r2SCAN predicts that LaAgW2O8 (space group P-1) has a band gap pressure coefficient of -44.2 meV/GPa, a computed band gap volume deformation potential of 2.77 eV, a computed derivative of the smallest direct gap with respect to ln V of 2.77 eV and an inverse volume compressibility of 62.7 GPa.
r2SCAN+U shifted to the HSE06 gap gives F6FeTi (space group Immm, No. 71) a long-wavelength refractive index of 1.60, a high-frequency dielectric constant of 2.57, a n at 589 nm of 1.84, a long-wavelength birefringence of 0.058, a birefringence at a wavelength of 589 nm of 0.218 and a direct optical absorption onset E_onset at 1 μm⁻¹ of 2.24 eV.
r2SCAN predicts that Au4NiSc5 (space group P4/mmm, No. 123) has an EFG V_zz (Ni) of 0.45 ×10²¹ V/m², a η of the EFG at Ni of 0.00, an abs(C_Q) for Ni of 1.76 MHz and a highest ν_NQR(Ni) of 0.881 MHz.
r2SCAN+U gives FeMg14MnO16 (space group Pmmm, No. 47) an average atomic basin volume of magnesium from Bader analysis of 4.5 Å³, an average atomic basin volume of manganese from Bader analysis of 9.0 Å³, an average atomic basin volume of iron from Bader analysis of 8.8 Å³ and an average atomic basin volume of oxygen from Bader analysis of 13.9 Å³.
r2SCAN+rVV10 gives Nb2O5 (space group P21/m, No. 11) a bulk/shear modulus ratio of 1.27, a speed of sound (longitudinal) of 4.78 km/s, a v_t of 2.96 km/s, a Debye-averaged speed of sound of 3.27 km/s, a T_D of 421 K and a minimum phonon thermal conductivity of 1.1 W m⁻¹ K⁻¹.
r2SCAN+U gives F6Rb2V (space group Immm, No. 71) a computed minimum vertical gap between the valence and conduction bands of 1.43 eV.
r2SCAN+U gives CuMg2(PO4)2 (space group P-1) an avg. spin mag. moment per Cu (own + induced) of 1 Bohr magnetons.
HSE06 gives K2MgPuS4 (space group P2/m, No. 10) a computed bandgap of 1.7 eV.
r2SCAN+rVV10 gives Ba5Al2S8 (space group Cmce) an average atomic basin volume of barium from Bader analysis of 26.2 Å³, an average atomic basin volume of aluminum from Bader analysis of 5.1 Å³ and an average atomic basin volume of sulfur from Bader analysis of 32.5 Å³.
r2SCAN predicts that HfN2Ti (space group P63/mmc, No. 194) has a B_0 of 266 GPa.
r2SCAN predicts that CuHf2Si (space group P21/m, No. 11) has a mean atomic volume of 17 Å^3/atom.
r2SCAN gives AgAu7 (space group Fm-3m) a formation energy from the elements of 0.0 eV/atom.
r2SCAN predicts that CuPdY (space group C2/m, No. 12) has a volume-normalized absorption cross section of a small nanosphere in water (400–700 nm) of 18 μm²/μm³ and a volume-normalized absorption cross section of a small nanosphere in water (700–1350 nm) of 6.3 μm²/μm³.
r2SCAN gives CuLa4Zn3 (space group P4/mmm, No. 123) a width of the hyperbolic region of 0.00 eV and an avg. Im ε_inter for λ from 800 to 2500 nm of 30.
r2SCAN gives GaSc2Zn3 (space group Pmm2, No. 25) a bulk resistivity times mean free path along the axis where the product is largest of 18.3 ×10⁻¹⁶ Ω m² and a degree of spin polarization of the current of -9 %.
r2SCAN predicts that CeLi2S4Sb (space group Imma, No. 74) has a saturation magnetisation μ_0M_s of 0.067 T.